Computed values

Q: What does r2SCAN meta-GGA give for Al3CuO6 (Pna21, No. 33)?
A: The volume is 9.3 Å³/atom.